MnRh2Al3 (P4/mmm) / PBEsol / elastic constant C$_{13}$ 132.6 GPa / elastic constant C$_{33}$ 241.9 GPa / elastic constant C$_{44}$ 128.3 GPa / largest atomic spin magnetic moment 1.733 μ_B / VRH Poisson's ratio 0.268 / polycrystalline P-wave velocity 6.613 km/s
CaPtGe (P6$_{3}$/mmc, hexagonal) / PBEsol / wavenumber of the lowest-lying optical phonon at the Brillouin zone centre (negative if imaginary) 57.48 1/cm
ScCu2GaO4 (P-3m1), +2.25% biaxial strain in the (0001) plane / r2SCAN / cell parameter a 3.169 angstrom / unit-cell edge length c 11.33 angstrom / calculated density 5.154 g/cm³ / mean nearest-neighbor separation 1.897 angstrom / minimum distance from O to its nearest neighbors 1.830 angstrom / longest O–neighbour distance in the first coordination sphere 2.058 angstrom
ordered TlI$_{0.5}$Cl$_{0.5}$ (Amm2, orthorhombic) / optB88-vdW / electron effective mass m* 0.50 m₀
Rb$_{4}$HCl$_{2}$Br (P2/m, monoclinic), ε_[100] = +1%, uniaxial / B1WC / computed VBM–CBM gap 4.6 eV
CaIn$_{2}$SnO$_{6}$ (R3, rhombohedral) / PBEsol / wavenumber of the lowest-lying optical phonon at the Brillouin zone centre (negative if imaginary) 130.0 1/cm / average ε$_{∞}$ 4.553 / long-wavelength index of refraction (isotropic average) 2.134 / signed birefringence (n$_{ε}$ − n$_{ω}$) -0.051
MgYZn2Al (I-4m2) / HSE06 / electronic DOS in a window of about ±0.2 eV centered on the Fermi energy 0.381 states/eV per atom
ordered GeS$_{0.2}$Se$_{0.2}$Te$_{0.6}$ (Cm, monoclinic), +2% isotropic strain within the (001) plane / HSE06 / longest Te–neighbour distance in the first coordination sphere 3.371 angstrom / strain perpendicular to the (001) plane -1.556 %